{"compound": "SiO2 on Si0.75Ge0.25(001) with the in-plane lattice parameter of the Si0.75Ge0.25 fixed to that of Si", "system": "Si dangling bond (backed by two Si and one Ge, a centre of the Pb family) near the interface, 0.9 Å into the Si0.75Ge0.25 from interface 1, total charge 0, reaction: Si-F + H2O → Si-OH + HF", "method": "HSE06", "remark": "one path at one site in one model; not checked against measurements", "ETS − [E(neutral passivated site) + E(H2O, gas)] [eV]": 1.08, "final-state energy minus the summed energies of the separate neutral passivated site and gas-phase H2O molecule [eV]": 0.11}
{"compound": "Ga dangling bond back-bonded to three N atoms near the interface of SiO2 on the polar faces of GaN", "system": "0.7 Å into the GaN from interface 1, the Ga face, (0001), of GaN against SiO2, total charge 0, reaction: among the atoms of Ga-F + H2O, a step that breaks Ga-O, Ga-F and O-H and forms Ga-O, Ga-O and F-H", "method": "HISS", "remark": "one path at one site in one model; a more direct path may be much lower; an end point may not be fully relaxed; may include a change elsewhere in the stack; not checked against measurements", "ETS − [E(neutral passivated site) + E(H2O, gas)] [eV]": 0.12}